Simulation summary

## Σ7 (321) symmetric tilt boundary about [-111] in CsCl-type RuAl with silicon in place of ruthenium, segregant areal density 1.0 nm^-2
PBEsol results
remark: not checked against measurements
minimum E_seg with respect to an equivalent bulk RuAl site (negative if bound): -1.05 eV